Computed values

formula & system & method & remark & result \\
\hline
the third transition state in the aqueous cleavage of the Si-N bond of Si(OH)2-NH in the ring Si(OH)2NH(SiH2NH)3 (a cluster model of silicon nitride) by water & 3 further explicit waters, in pure water, associative path; at this point: Si-N breaks & ωB97M-V/SMD//B3LYP-D4 & - & Si-N Wiberg bond order (bond to the leaving group) 0.22; intrinsic atomic orbital charge on the central Si 1.84 e; intrinsic atomic orbital charge on the leaving N -0.98 e \\
Ta substituting for Rh at the Σ3 (112)[1-10] symmetric tilt grain boundary in RhAl with the CsCl structure & one impurity atom per 0.87 nm² & DFT-r2SCAN & not checked against measurements & Rice-Wang change in the work of separation per solute atom (negative if embrittling) (solute left where the cleavage finds it) 0.69 eV; change in the work of separation per area (solute left where the cleavage finds it) 0.13 J/m²; free-surface segregation energy from a substitutional site in bulk RhAl (negative if bound) (solute left where the cleavage finds it) -0.50 eV \\
amorphous InGaZnO4 (cooled at 3 K/ps) & O atom (bonded to 2 In, 1 Ga and 1 Zn; 3.35 Å from the defect) at interstitial H (charge +1; as a hydroxyl; nearest metals Ga at 2.3 Å, Ga at 2.4 Å, In at 2.6 Å, Ga at 3.0 Å and Ga at 3.0 Å) & DFT-r2SCAN & not checked against measurements; a learned potential made the glass; without the cell's charged background, about 0.2 eV higher per unit of positive charge; with the core hole its sign may differ & initial-state O 1s binding-energy shift (relative to its element's mean in the defect-free film) 0.04 eV; initial-state O 1s binding-energy shift (relative to the same atom without the defect) 0.07 eV \\
gaseous MoO(OH)⁻ & triplet, anion of: hydroxooxomolybdenum & ωB97M-V//ωB97X-D3(BJ) & the singlet is spin-contaminated, so the true gap is probably about twice this & electronic energy of the singlet relative to the triplet 0.39 eV \\
perovskite (SrTiO3)_4 containing 1 Sr-site La and 1 Ti-site Al & film orientation: (001), in-plane lattice: clamped to SrMoO3, space group: P1, configuration: lowest in energy found & HSE06 on r2SCAN+rVV10 geometries & not checked against measurements; for one orientation of the dopants & calculated band gap 3.64 eV \\
the Σ59 (553)[1-10] symmetric tilt grain boundary in rock-salt ZrN & - & RPBE & not checked against measurements & grain boundary energy 1.980 J/m² \\
EtSH adsorbed on Si(100)-(2×1), with one NH2 and one H on each dimer, and every NH2 on the same side of the row & molecular adsorbate, areal density 0.85 nm⁻² & r2SCAN+rVV10 & - & shortest hydrogen bond (N-H···S, from the surface's H to the acceptor) 2.66 Å \\
gas-phase dissociation SnCl4(NMe3) → SnCl4 + NMe3 & - & B2GP-PLYP-D3(BJ)//ωB97X-D3(BJ) & not checked against measurements & bond dissociation energy at 0 K 0.88 eV \\
thermal ALD of Al3Sc on Al/Sc-terminated Al3Sc(111) from Sc(Me-amd)Cp2, then Al(CH3)3, then H2 & doses: 10 Pa for 2 s then 100 Pa for 10 s then 100 Pa for 10 s, with 5 s purges, Me-amd: N,N'-dimethylacetamidinate & a mean-field microkinetic model on RPBE//rev-vdW-DF2 (worse than guessing on published processes) & this model missed its lab check; the model has no sink for the precursor's carbon, so any that stays limits growth; saturation is unsure, as dense layers rebuild the surface; the cycles deposit an excess of the co-reactant's metal; the co-reactant alone keeps depositing its own metal & net Al growth per cycle (400 °C) 1.9 atoms/nm²; net Sc growth per cycle (400 °C) 0.00 atoms/nm² \\
wurtzite CoO(0001) with 5.7 bridging OH per nm² (a model of native cobalt oxide) & reaction Hf(NEtMe)4 → Hf(NEtMe)3* + NEtMe* (with further changes of bonds; Hf(NEtMe)4 = tetrakis(ethylmethylamido)hafnium), A = 1.40 nm², P = 10 Pa & transition-state theory on rev-vdW-DF2//r2SCAN+rVV10 & this method missed its lab check on sticking probabilities; a higher saddle may lie on the way; includes a rearrangement of the surface; this method nearly closes the oxide's gap; with estimated vibrations & log10 of the rate constant of the reaction from the adsorbed state in s⁻¹ (250 °C) 9.1 \\
free-standing (010) slab of monoclinic (P21/c) HfO2 with 6 cation layers & NH3 uptake: 1 per 26 Å² per face & r2SCAN+rVV10 & not checked against measurements & mean bond length of NH2 bound to 2 cations (at the surface) 2.22 Å; mean Bader charge of NH2 bound to 2 cations (at the surface) -0.57 e; mean bond length of O bound to 2 cations (at the surface) 2.03 Å; mean Bader charge of O bound to 2 cations (at the surface) -1.27 e; mean bond length of O bound to 3 cations (at the surface) 2.13 Å; mean Bader charge of O bound to 3 cations (at the surface) -1.32 e \\
N dangling bond (backed by two Si) near the interface of Si3N4 on Si(001) & z = 3.1 Å into amorphous Si3N4, with z = 0 at interface 1 & HISS & one site in one model; the glass itself may hold the carrier; the same calculation in HSE06 missed its lab check & transition level above valence band of Si (0/-1) 0.13 eV \\